DFT results

LaYMn2Os2P4 [C222] was studied in vdW-DF3-opt2, where its N(E) within ~0.2 eV of EF equals 0.585 states/eV per atom.
AgZn₂InO₄ [I4̄2m] (-3% uniaxial strain along [110], other dimensions held) was studied in r2SCAN, where its mean NN distance equals 2.010 Å, its distance from indium to the closest atom in its first coordination shell equals 2.051 Å and its maximum distance from In to its first-shell neighbors equals 2.057 Å.
Within HSE06, Pb₂Hg₂Zn₃Te₇ [R3m] is found to have a calculated minimum vertical band gap of 1.442 eV.
FrRbAg₂Te₂ [C2/m] was studied in r2SCAN, where its lattice parameter a equals 8.372 Å, its unit-cell edge length b equals 4.838 Å, its lattice parameter c equals 10.91 Å, its volumetric mass density equals 5.857 g/cm^3, its mean NN distance equals 3.162 Å and its average bond length from Te to its 3 closest atoms equals 2.792 Å.
In4As3Bi [P-43m] was studied in r2SCAN, where its bulk modulus equals 51 GPa.
MnWPt10 [C2/m] was studied in MACE-MPA-0 (machine-learned potential) (remark: not the ground state), where its polycrystalline transverse sound velocity equals 2.059 km/s and its Debye temperature from elastic wave velocities equals 276.5 K.
Within MEAM (force field), Pt₃Cu₂ [R3̄m] (at 16 GPa) is found to have a lowest zone-center optical phonon frequency (negative if imaginary) of 50.91 cm^-1.
Within r2SCAN, Sc2S2Te [Immm] is found to have a harmonic mean of the directional hole effective masses of 0.292 m_0.
PdTeO₃ [P2₁/m] (+0.5% biaxial strain in the (001) plane) was studied in DD-r²SCANH, where its calculated minimum vertical band gap equals 2.735 eV.
Within r²SCAN+D3(BJ)-ATM, Li₂ScGaTe₄ [I4̄] is found to have a formation energy per atom of -0.9 eV per atom.
zinc metagermanate (ZnGeO₃) [Amm2] (+2.4% uniaxial strain along [010]) was studied in PBEsol, where its strain energy equals 4.998 meV/atom and its σ_uniaxial (tensile > 0) equals 4.739 GPa.
Within PBEsol, RhAgCu₂ [Pmm2] is found to have a N(E) within ~0.2 eV of EF of 0.788 states/eV per atom, an average Fermi velocity of 3.376 10⁵ m/s, a G_VRH of 49.50 GPa, an isotropic Young's modulus in the Voigt–Reuss–Hill (VRH) scheme of 135.7 GPa, a Drude plasma energy ħω_p averaged over directions of 5.255 eV and a ρ × λ (directional average) of 8.369 10⁻¹⁶ Ω m².